First-principles data

| Compound | Space group | Theory | Result |
|---|---|---|---|
| TaNb2Mo5 | I4/mmm | r²SCAN | N(E_F) 0.52 per eV per atom |
| La2Ni12P7 | #174 | r²SCAN | ε_2 at 3 eV excluding the intraband (Drude) term 11; ε_2 at 5 eV excluding the intraband (Drude) term 8.6 |
| CoCu5 | #12 | r²SCAN | formation energy per atom 0.1 eV per atom |
| Ni4CuAl2 | #11 | r²SCAN | ħω_p 4.40 eV; √⟨v_F²⟩ 3.92 ×10⁵ m/s; interconnect figure of merit ρλ 10.5 ×10⁻¹⁶ Ω m²; minimum plasma frequency 4.33 eV; max. plasma freq. 4.48 eV; ρ_0λ along the best axis 10.0 ×10⁻¹⁶ Ω m² |